Simulation summary

formula & symmetry & system & functional & remark & result \\
\hline
HfSeS & P3m1 & m/n superlattice, m = 1, n = 1 & rev-vdW-DF2 & - & maximum zone-centre phonon frequency ω_max of the modelled cell 299.3 cm⁻¹ \\
BeCuAgGeS4 & I-4 & in the BeCuAgGeSe4 lattice & HISS+SOC & - & theoretical min. direct gap 1.694 eV \\
PbSi3CGe3 & Amm2 & in the SnSi3CGe3 lattice & DFT-LDA & - & density of states N(E) averaged over approximately EF ± 0.2 eV 0.270 states/eV per atom \\
InCl (indium(I) chloride) & Cmcm & -0.75% isotropic strain within the (001) plane & GGA-PBEsol & doubtful & static k value 49.3 \\
MgHfRuRh & F-43m & - & PET-MAD-S 1.6 (machine-learned potential) & - & average volume per atom 15.7 A^3/atom \\
SrCaMgN6C6O6 & R3 & - & MACE-MPA-0 (machine-learned potential) & - & E_f -1.31 eV per atom \\
CsOsF6 (cesium hexafluoroosmate(V)) & R-3m & strained +2.4% in shear between [1-100] and [11-20] & r²SCAN & - & maximum site-projected spin moment 1.675 Bohr magnetons; strain-induced change in total energy 0.335 meV atom⁻¹; shear stress 0.241 GPa \\
Cu2InGaO4 & Pmma & - & HSE & - & theoretical min. direct gap 2.016 eV \\
Zr4Ti4SiGe3 & I4mm & - & GGA-PBEsol & - & lowest optical phonon frequency at Γ (imaginary shown as negative) 119.9 cm⁻¹ \\
YFeSi & P4/nmm & - & GGA-PBEsol & without LO-TO splitting & ω_max(Γ) 393 cm⁻¹ \\
Rb2NaInICl3 & Pm & - & HSE & - & average volume per atom 36.7 A^3/atom \\
Sc2TaZn6 & P6/mmm & - & HSE & - & theoretical E_gap 0.00 eV \\